Calculated properties

InScO$_3$ (No. 155) by SCAN (remark: doubtful: it includes the strain energy of another functional's geometry) -> enthalpy of formation -2.9 eV atom⁻¹